First-principles data

Q: What does GGA-PBE give for the (100) surface of In4GaAs2Bi3 (I-4m2, No. 119) (film 4.6 angstroms in thickness)?
A: The electron affinity (EA) is 4.16 eV.

Task: estimate the GGA-PBE result for the (111) surface of fluorite-type CoSi2 (Fm-3m) (6.2 Å film).
Answer: electronic density of states near the Fermi level (within about 0.2 eV) 0.573 states/eV per atom

Q: What does DFT-LDA give for the (11-20) surface of HfTiC (R3m, No. 160) (film 7.9 angstroms in thickness)?
A: The work function φ is 3.37 eV.

Task: estimate the rVV10 result for As at the Se position (next to 3 Ge) in ordered Sn0.5Ge0.5Se (Pmn2_1, No. 31) (1 out of 16).
Answer: cell parameter a 4.075 Å, cell parameter along the b axis 11.58 Å, c 4.535 Å, mean dopant-site bond length (CN = 3) 2.617 Å and volumetric strain based on volume per atom -0.779 %

Q: What does GGA-PBE give for FeNi2 (I4/mmm, No. 139)?
A: The electronic density of states near the Fermi level (within about 0.4 eV) is 0.931 states/eV per atom, the spin polarization around the Fermi energy is -48.92 % and the largest atomic spin magnetic moment is 2.649 Bohr magnetons.

Q: What does r²SCAN give for O at the C position in alpha-Ta2C (1 out of 9)?
A: The substitution energy E_sub is -1.16 eV.

Q: What does r²SCAN give for VW2NbO8 (Pmmm, No. 47) (remark: doubtful)?
A: The formation enthalpy is -2.34 eV/atom.

Q: What does GGA-PBE give for the (010) surface of NiAgCu4 (Cm) (3.7 Å film) (remark: doubtful)?
A: The electronic density of states near the Fermi level (within about 0.2 eV) is 0.453 states/eV per atom.

Q: What does GGA-PBE give for the (010) surface of SnSiO4 (Cmmm) (9.8 Å film)?
A: The mean NN distance is 1.863 Å, the z_max − z_min of the slab's atomic positions is 8.845 Å and the shortest interatomic distance is 1.737 Å.

Task: estimate the BLYP result for the (010) surface of Nb2O5 (Pmmn, No. 59) (film 6.4 angstroms in thickness).
Answer: ionization potential (IP) 5.64 eV
Experiment gives Nb2O5 (phase not stated) an ionisation energy of 7.79 eV.

Q: What does GGA-PBE give for the (010) surface of TiPdSi2 (Pmn2_1, No. 31) (film 11.8 angstroms in thickness)?
A: The electronic density of states near the Fermi level (within about 0.2 eV) is 0.618 states/eV per atom.

Q: What does PBE0@PBE give for the (110) surface of zinc-blende Si0.5Ge0.5 (15.9 Å layer with hydrogen surface passivation)?
A: The ionization potential (IP) is 5.17 eV.

Q: What does GGA-PBEsol give for Cd2V2O7 (C2/m, No. 12) (remark: doubtful: it includes the strain energy of another functional's geometry)?
A: The formation enthalpy is -1.99 eV/atom.

Q: What does DFT-LDA give for the neutral S vacancy in a sheet of GeSSe (36-atom host supercell, chemical potentials taken from the elemental phases)?
A: The formation enthalpy is 0.81 eV.

Q: What does GGA-PBE give for the (010) surface of TiSi (Cmmm, No. 65) (film 14.6 angstroms in thickness)?
A: The work function φ is 3.55 eV.

Q: What does DFT-LDA give for the neutral Ni vacancy (9-fold site) in Ni2Al5 (P6_3/mmc, No. 194) (28-atom supercell, Al-rich conditions) (remark: doubtful: it includes the strain energy of another functional's geometry)?
A: The formation enthalpy is 0.77 eV.

Q: What does GGA-PBEsol give for the (100) surface of TiVGe2Si2 (C2, No. 5) (film 6.3 angstroms in thickness)?
A: The electronic density of states near the Fermi level (within about 0.2 eV) is 0.697 states/eV per atom.

Task: estimate the Tersoff (force field) result for ordered Si0.125Ge0.875 (P-43m, No. 215).
Answer: cell volume per atom 22.3 Å^3/atom

Task: estimate the HSE06@PBE result for the (010) surface of Ge2SiN4 (P21/m) (4.6 Å film).
Answer: calculated band gap 1.59 eV

Task: estimate the SCAN result for MgC2 (I4/mmm, No. 139).
Answer: calculated band gap 1.99 eV

Q: What does MACE-MPA-0 (machine-learned potential) give for the (110) surface of chalcopyrite-type ZnSnSb2 (film 8.9 angstroms in thickness)?
A: The surface energy σ is 0.37 J m⁻².

Q: What does r²SCAN give for In at the Ga position (site 2 of 5) in Ga5AlAs6 (P3m1, No. 156) (1 out of 15) (remark: doubtful: it includes the strain energy of another functional's geometry)?
A: The substitution energy E_sub is 0.25 eV.

Q: What does GGA-PBEsol give for Cd substituting for In in Al3InN4 (P-43m) (1 in 4)?
A: The cell spin magnetic moment is 1 Bohr magnetons and the largest atomic spin magnetic moment is 0.121 Bohr magnetons.

Task: estimate the PET-OMat-S (machine-learned potential) result for the (11-20) surface of ordered YGa0.5In0.5N2 (R-3m, No. 166) (film 8.4 angstroms in thickness).
Answer: surface energy σ 1.59 J m⁻²